Calculated properties

Calculations on the sodium–chlorine complex (NaCu–ClO) in Cu2O in Pn-3m (charge +1, atom: Cu with 2 O at 1.98 to 1.99 Å and 4 Cu at 2.38 to 2.58 Å, 2.6 Å from the defect) with PBEsol ΔSCF on r2SCAN geometries (remark: such values missed their lab check, which had only other elements) yield a Cu 2p core-level binding energy shift from the defect-free crystal of 0.27 eV.